Computed values

Q: What does r2SCAN meta-GGA give for MgSc$_{2}$O (space group R$\bar{3}$m)?
A: The density of states at the Fermi energy is 0.63 per eV per atom.

Q: What does r2SCAN meta-GGA give for Ta$_{3}$MnMg$_{4}$N$_{8}$ (space group R$\bar{3}$m)?
A: The density of states at the Fermi energy is 0.30 per eV per atom.

Q: What does r2SCAN meta-GGA give for RhFe$_{4}$Hf$_{5}$ (space group P4/mmm)?
A: The density of states at the Fermi energy is 0.38 per eV per atom.

Q: What does r2SCAN meta-GGA give for Hf$_{5}$ScN$_{3}$ (space group C2/m)?
A: The density of states at the Fermi energy is 0.37 per eV per atom.

Task: estimate the r2SCAN meta-GGA result for AlZnBa (space group P$\bar{6}$m2).
Answer: density of states at the Fermi energy 0.70 per eV per atom

Q: What does r2SCAN meta-GGA give for CuZr$_{2}$Si$_{4}$ (space group Cmcm)?
A: The density of states at the Fermi energy is 0.27 per eV per atom.

Q: What does r2SCAN meta-GGA give for Al$_{4}$Co$_{25}$ (space group I$\bar{4}$3m)?
A: The density of states at the Fermi energy is 0.94 per eV per atom.

Q: What does r2SCAN meta-GGA give for Ga$_{8}$Pt$_{2}$Ir (space group C2/m)?
A: The density of states at the Fermi energy is 0.25 per eV per atom.

Q: What does r2SCAN meta-GGA give for Al$_{2}$ZnCo$_{3}$ (space group P4/mmm)?
A: The density of states at the Fermi energy is 0.32 per eV per atom.

Task: estimate the r2SCAN+rVV10 result for CuFr$_{4}$Sb$_{2}$Cl$_{12}$ (space group C2/m).
Answer: density of states at the Fermi energy 0.11 per eV per atom

Q: What does r2SCAN+rVV10 give for Cs3Th2PuSe6 (space group C2/m)?
A: The density of states at the Fermi energy is 0.39 per eV per atom.

Task: estimate the r2SCAN meta-GGA result for CuRhZr (space group Cmcm).
Answer: density of states at the Fermi energy 0.64 per eV per atom